Computed values

Calculations on Au4CaY [Amm2, orthorhombic] with r2SCAN yield a Vzz at the Ca nucleus of 0.67 ×10²¹ V/m², a calcium electric field gradient (EFG) asymmetry parameter of 0.03, a Ca quadrupolar coupling constant CQ (absolute value) of 0.656 MHz, a highest ν_NQR(Ca) of 0.141 MHz, a Vzz at the Y nucleus of 1.07 ×10²¹ V/m² and an yttrium electric field gradient (EFG) asymmetry parameter of 0.93. Calculations on Br6CaCu2K2 [C2/m, monoclinic] with r²SCAN+rVV10 yield a Vzz at the K nucleus of -0.65 ×10²¹ V/m², a potassium electric field gradient (EFG) asymmetry parameter of 0.33, a K quadrupolar coupling constant CQ (absolute value) of 0.951 MHz, a highest ν_NQR(K) of 0.484 MHz, a Vzz at the Ca nucleus of -0.81 ×10²¹ V/m² and a calcium electric field gradient (EFG) asymmetry parameter of 0.93. With r²SCAN+rVV10, we obtain for InRb2Se4Tl [I-4, tetragonal] a Vzz at the Tl nucleus of 21.2 ×10²¹ V/m², a thallium electric field gradient (EFG) asymmetry parameter of 0.00, a Vzz at the In nucleus of 10.8 ×10²¹ V/m², an indium electric field gradient (EFG) asymmetry parameter of 0.00, an In quadrupolar coupling constant CQ (absolute value) of 201 MHz and a highest ν_NQR(In) of 33.5 MHz. Calculations on S6Ta2Ti [C2/m, monoclinic] with r²SCAN+rVV10 yield a Vzz at the Ti nucleus of -2.96 ×10²¹ V/m², a titanium electric field gradient (EFG) asymmetry parameter of 0.17, a Ti quadrupolar coupling constant CQ (absolute value) of 17.7 MHz, a highest ν_NQR(Ti) of 3.78 MHz, a Vzz at the Ta nucleus of -14.5 ×10²¹ V/m² and a tantalum electric field gradient (EFG) asymmetry parameter of 0.08. With r2SCAN, we obtain for Rh8Ru2V [C2/m, monoclinic] a Vzz at the V nucleus of -0.36 ×10²¹ V/m², a vanadium electric field gradient (EFG) asymmetry parameter of 0.62, a V quadrupolar coupling constant CQ (absolute value) of 0.447 MHz, a highest ν_NQR(V) of 0.092 MHz, a Vzz at the Ru nucleus of 1.56 ×10²¹ V/m² and a ruthenium electric field gradient (EFG) asymmetry parameter of 0.49. Calculations on Al2BaMgRh [P4/mmm, tetragonal] with r2SCAN yield a Vzz at the Ba nucleus of -0.95 ×10²¹ V/m², a barium electric field gradient (EFG) asymmetry parameter of 0.00, a Ba quadrupolar coupling constant CQ (absolute value) of 5.39 MHz, a highest ν_NQR(Ba) of 2.70 MHz, a Vzz at the Mg nucleus of -4.15 ×10²¹ V/m² and a magnesium electric field gradient (EFG) asymmetry parameter of 0.00. With r2SCAN, we obtain for Al3RuZr2 [R-3m, rhombohedral] a Vzz at the Zr nucleus of 0.96 ×10²¹ V/m², a zirconium electric field gradient (EFG) asymmetry parameter of 0.00, a Zr quadrupolar coupling constant CQ (absolute value) of 4.11 MHz, a highest ν_NQR(Zr) of 1.23 MHz, a Vzz at the Ru nucleus of 4.42 ×10²¹ V/m² and a ruthenium electric field gradient (EFG) asymmetry parameter of 0.00. Calculations on HfTaAlC [P-6m2] with r2SCAN yield a Vzz at the Hf nucleus of 10.5 ×10²¹ V/m², a hafnium electric field gradient (EFG) asymmetry parameter of 0.00, a Hf quadrupolar coupling constant CQ (absolute value) of 854 MHz, a highest ν_NQR(Hf) of 183 MHz, a Vzz at the Ta nucleus of 7.55 ×10²¹ V/m² and a tantalum electric field gradient (EFG) asymmetry parameter of 0.00. With r²SCAN+rVV10, we obtain for Br12La7N [R-3, rhombohedral] a Vzz at the N nucleus of -0.56 ×10²¹ V/m², a nitrogen electric field gradient (EFG) asymmetry parameter of 0.00, a N quadrupolar coupling constant CQ (absolute value) of 0.279 MHz and a highest ν_NQR(N) of 0.209 MHz. With r²SCAN+U, we obtain for CoO6Sr2Ta [Fm-3m, cubic] a Vzz at the Sr nucleus of 0.00 ×10²¹ V/m², a Vzz at the Co nucleus of 0.00 ×10²¹ V/m², a Vzz at the Ta nucleus of 0.00 ×10²¹ V/m², a Vzz at the O nucleus of 6.45 ×10²¹ V/m², an oxygen electric field gradient (EFG) asymmetry parameter of 0.00 and an O quadrupolar coupling constant CQ (absolute value) of 3.99 MHz. With r2SCAN, we obtain for Cu3Pd2Y2 [C2/m, monoclinic] a Vzz at the Y nucleus of -4.87 ×10²¹ V/m², an yttrium electric field gradient (EFG) asymmetry parameter of 0.98, a Vzz at the Pd nucleus of 11.6 ×10²¹ V/m², a palladium electric field gradient (EFG) asymmetry parameter of 0.13, a Pd quadrupolar coupling constant CQ (absolute value) of 184 MHz and a highest ν_NQR(Pd) of 55.2 MHz. Calculations on Ir12Si7Sr2 [P-3, trigonal] with r2SCAN yield a Vzz at the Sr nucleus of -1.40 ×10²¹ V/m², a strontium electric field gradient (EFG) asymmetry parameter of 0.00, a Sr quadrupolar coupling constant CQ (absolute value) of 10.4 MHz and a highest ν_NQR(Sr) of 1.73 MHz.